r2SCAN gives Y2Pt3Al9 (C2/c) a shear modulus μ of 83.5 GPa, a Young modulus of 206 GPa, a Poisson coefficient of 0.23, a volumetric mass density of 7.09 g cm⁻³, a bulk modulus of 127 GPa and an A_U of 0.04.
r2SCAN gives orthorhombic PtNb2N (Cmcm) an interband part of Im ε(ω) at a photon energy of 0.5 eV of 52, an interband part of Im ε(ω) at a photon energy of 0.75 eV of 36, an interband part of Im ε(ω) at a photon energy of 1 eV of 41, an interband part of Im ε(ω) at a photon energy of 1.25 eV of 35, an interband part of Im ε(ω) at a photon energy of 1.5 eV of 36 and an interband part of Im ε(ω) at a photon energy of 2 eV of 30.
r2SCAN predicts that monoclinic Ga2BaSi2O8 (C2/c) has an effective electron mass at 16° to the [101] direction of 0.46 m0, an effective electron mass at 9° to the [10−1] direction of 0.47 m0 and a conduction-band effective mass along b of 0.48 m0.
r2SCAN+rVV10 gives C10H14O5 (P-1) a stiffness matrix element C24 of 2.6 GPa, a stiffness matrix element C25 of -2.0 GPa, a stiffness matrix element C26 of 2.0 GPa, a stiffness matrix element C34 of 1.3 GPa, a stiffness matrix element C35 of -1.4 GPa and a stiffness matrix element C36 of -0.8 GPa.
r2SCAN gives monoclinic W2Ta6Ti (C2/m) an average QTAIM charge of Ti of 1.17 e, an average QTAIM charge of Ta of 0.15 e and an average QTAIM charge of W of -1.04 e.
r2SCAN shifted to the HSE06 gap gives orthorhombic Sr7SiN6 (Pbcn) a long-wavelength index of refraction of 2.36, a clamped-ion dielectric permittivity ε(∞) of 5.55, a 589 nm refractive index of 2.56, a birefringence in the long-wavelength limit of 0.008, a birefringence at 589 nm of 0.018 and a direct absorption onset at α = 1 μm⁻¹ of 2.51 eV.
HSE06 gives orthorhombic BeMgK2As2 (Ibam) a calculated bandgap energy of 2.00 eV.
r2SCAN predicts that SrGeN2 (P21/c) has a formation energy relative to the convex hull of 30 meV atom⁻¹, a cohesion energy of 4.52 eV per atom and a volumetric mass density of 5.14 g cm⁻³.
r2SCAN gives orthorhombic SrSbO2Te (Cmcm) an electron effective mass for density of states calculations of 2.9 m0, a N_C (300 K) of 1.3e+20 cm⁻³, an energy offset of the next same-spin conduction band of 0.00 eV, an effective mass of holes of 0.30 m0, an effective hole mass for density of states calculations of 2.8 m0 and an effective density of states at the valence band edge at room temperature of 1.2e+20 cm⁻³.
r2SCAN predicts that cubic Re6Ba4O19 (I23) has a Ba-5d N(E_F) per eV per Ba atom of 0.034, a Re-5d N(E_F) per eV per Re atom of 1.02 and an O-2p N(E_F) per eV per O atom of 0.18.
r2SCAN+rVV10 predicts that rhombohedral GeSb2Te4 (R3m) has a linear pressure coefficient of E_g of -112 meV/GPa, a calculated band gap volume deformation potential of 3.37 eV and a bulk modulus of 30.2 GPa.
r2SCAN predicts that MnFeCoAl (F-43m) has an unscreened Drude plasma energy of 3.30 eV, a lowest plasmon energy ħω_pl of 16.60 eV, a solar-weighted absorptance of an optically thick sample of 46 %, a visible light transmittance of a 10 nm film of 17 % and an average interband ε₂ between 800 and 2500 nm of 20.
r2SCAN predicts that orthorhombic AgLaSrSi3 (Fmmm) has an unscreened Drude plasma energy of 2.82 eV, a smallest eigenvalue of the unscreened plasma frequency tensor of 2.06 eV, a lowest plasmon energy ħω_pl of 13.23 eV, a solar-weighted absorptance of an optically thick sample of 56 %, a visible light transmittance of a 10 nm film of 27 % and a hyperbolic bandwidth of 0.00 eV.
r2SCAN predicts that tetragonal GaRh2Mg (P4/mmm) has an interband part of Im ε(ω) at a photon energy of 3 eV of 10 and an interband part of Im ε(ω) at a photon energy of 5 eV of 4.7.
Measurements on MgSO4 (orthorhombic, Cmcm) find a refractive index of 1.56 (at 589 nm, single value). Measurements on MgSO4 (phase not stated) find a refractive index of 1.58 (powder, filler pigment). r2SCAN shifted to the HSE06 gap gives tetragonal MgSO4 (I41/amd) an ordinary refractive index at 589 nm of 1.64 and a RI at 589 nm (along c) of 1.69.
r2SCAN predicts that tetragonal Fe5ZrSi3 (P4/mmm) has a worst-axis resistivity scaling figure of merit ρ_0 × λ of 31.8 ×10⁻¹⁶ Ω m².
r2SCAN+rVV10 predicts that orthorhombic MgEuBaSb2 (Cmc21) has a magnetisation μ_0M of 0.48 T and a spin polarisation P(E_F) of 90 %.
r2SCAN predicts that Li2Sr3 (P42/mnm) has a Sr-4d N(E_F) per eV per Sr atom of 0.82.
r2SCAN+rVV10 predicts that KCr5Te8 (C2/m) has a bulk modulus K of 39 GPa.
r2SCAN+U+rVV10 shifted to the HSE06 gap predicts that hexagonal V2Rb3Cl9 (P63/mmc) has a long-wavelength index of refraction of 1.78, a clamped-ion dielectric permittivity ε(∞) of 3.16, a 589 nm refractive index of 1.82, a birefringence in the long-wavelength limit of 0.002, a birefringence at 589 nm of 0.002 and a direct absorption onset at α = 1 μm⁻¹ of 2.66 eV.
r2SCAN predicts that RuGa3 (P42/mnm) has a stiffness matrix element C11 of 219 GPa, a stiffness matrix element C12 of 83.3 GPa, a stiffness matrix element C13 of 88.0 GPa, a stiffness matrix element C33 of 159 GPa, a stiffness matrix element C44 of 84.2 GPa and a stiffness matrix element C66 of 86.4 GPa.
r2SCAN predicts that Ba2PdGa3Ge4 (P-4m2) has a Ba 5p electron count per atom (filled states) of 5.9, an E_F-referenced center of mass of the occupied Ba 5p partial DOS of -13.79 eV, a Pd 4d electron count per atom (filled states) of 9.4, an E_F-referenced center of mass of the occupied Pd 4d partial DOS of -2.94 eV, a Ga 4s electron count per atom (filled states) of 1.2 and an E_F-referenced center of mass of the occupied Ga 4s partial DOS of -6.77 eV.
r2SCAN gives the 155Gd Mössbauer spectrum of GdPdSi (Pmmn) a ⟨δ⟩ relative to the SmPd3 source of 0.42 mm/s.
r2SCAN gives Ca4Ni2CuC5 (C2/m) a C_abs/V of a small sphere in water (400–700 nm) of 19 μm²/μm³ and a C_abs/V of a small sphere in water (700–1350 nm) of 7.8 μm²/μm³.
r2SCAN predicts that Sc8MgIr2 (C2/m) (remark: metallic, and in good metals electrons carry most of the heat) has a bulk/shear modulus ratio of 2.10, a longitudinal sound velocity v_L of 4.49 km/s, a transverse sound velocity of 2.43 km/s, an average sound velocity of 2.71 km/s, a Θ_D of 287 K and a minimum lattice thermal conductivity κ_min of 0.66 W/(m·K).
r2SCAN gives HfZrCu2Si4 (P4mm) a plasma energy of 4.32 eV, a square root of the mean-square Fermi velocity of 5.59 ×10⁵ m/s, a product of electrical resistivity ρ and carrier mean free path λ of 15.6 ×10⁻¹⁶ Ω m², a lowest Drude plasma frequency of 3.50 eV, a ħω_p (max) of 4.67 eV and a resistivity scaling figure of merit ρλ for the best axis of 13.5 ×10⁻¹⁶ Ω m².
r2SCAN with spin–orbit coupling predicts that trigonal YO (P-3m1) has a hole-band spin splitting of 0.00 meV, a spin-splitting parameter α of the valence band of 0.00 eV Å, a magnitude of the conduction-band spin splitting of 0.00 meV and a CB spin-splitting coefficient α of 0.00 eV Å.
r2SCAN gives tetragonal PdTi2ZrO (I4/mcm) a mean atoms-in-molecules (AIM) basin volume for Zr of 14.3 Å³, a mean atoms-in-molecules (AIM) basin volume for Ti of 11.9 Å³, a mean atoms-in-molecules (AIM) basin volume for Pd of 25.4 Å³ and a mean atoms-in-molecules (AIM) basin volume for O of 10.1 Å³.
r2SCAN+U+rVV10 shifted to the HSE06 gap gives monoclinic MnCl4 (P2/c) a long-wavelength index of refraction of 2.44, a clamped-ion dielectric permittivity ε(∞) of 5.95, a 589 nm refractive index of 2.84, a birefringence in the long-wavelength limit of 0.118, a birefringence at 589 nm of 0.707 and a direct absorption onset at α = 1 μm⁻¹ of 1.77 eV.
r2SCAN gives cubic Sc4O3N (Pm-3m) a bulk modulus K of 200 GPa.
r2SCAN gives tetragonal Al3MoSc4 (I4/mmm) a Sc-3d N(E_F) per eV per Sc atom of 0.43, a Mo-4d N(E_F) per eV per Mo atom of 0.47 and an Al-3p N(E_F) per eV per Al atom of 0.20.
r2SCAN gives tetragonal SnPd9Ti2 (P4/mmm) a worst-axis resistivity scaling figure of merit ρ_0 × λ of 92.7 ×10⁻¹⁶ Ω m².